Calculated properties

* KPbPd (Pnma, no. 62): DFT-r2SCAN density 7.33 g/cm³, cohesive energy 2.84 eV/atom, states at Fermi level 0.55 per eV per atom